{"formula": "freestanding (111)-oriented nonpolar Pbcn HfO2 thin film with a thickness of 5 cation layers", "case": "indices referred to a 4.9 × 5.7 × 5.2 Å cell, in-plane lattice parameters optimized, as-cut areas used, clean surfaces", "xc": "r2SCAN+rVV10", "remark": "not checked against measurements; the film left that phase as it relaxed, and what it became depends on the search", "lower principal in-plane strain from the bulk's lattice (positive if tensile) [%]": -3.85, "higher principal in-plane strain from the bulk's lattice (positive if tensile) [%]": 2.77, "energy gained by relaxing the in-plane lattice [meV per cation]": 127.1}